Calculated properties

Q: What does r²SCAN give for decohesion at a (0001) layer of tungsten atoms substituting for ruthenium in hexagonal Ru (P6_3/mmc) (3.95 W per nm² or 1 per 4 primitive cells of the plane, neutral cell, cut between atomic planes 2.13 Å apart) (remark: not checked against measurements)?
A: The change in the rigid work of separation per W atom (from the pure crystal's) is 0.22 eV, the peak traction (in rigid separation) is 40.6 GPa and the relative change in the peak traction (from the pure crystal's) is 2.6 %.